With HSE06-D3//r2SCAN+rVV10, we obtain for pyridine adsorbed on amorphous SiO2 with 4.1 Si-CH3 per nm² (undissociated, 0.69 molecules/nm²) (remark: not checked against measurements; one small patch, and a learned potential made the glass) an E_ads (negative for stable adsorption) of -0.74 eV.

Calculations on H2O on the fully Si–H terminated Si(110) surface (undissociated, 0.80 molecules/nm²) with ωB97M-V//r2SCAN+rVV10 (remark: not checked against measurements) yield an E_ads (negative for stable adsorption) of -0.14 eV.

With ωB97M-V//r2SCAN+rVV10, we obtain for MeCHO adsorbed on hydroxylated monoclinic HfO2(-111), with 2.3 terminal OH and 2.3 bridging OH per nm² (undissociated, 0.76 molecules/nm²) (remark: not checked against measurements; a bond of the surface opens) an E_ads (negative for stable adsorption) of -1.47 eV.